DFT results

## orthorhombic Ti4Au4AlIn3 (Imm2)
SG4 results
E_mix (ref. TiAuAl and TiAuIn, both P63/mmc): 5.599 meV atom⁻¹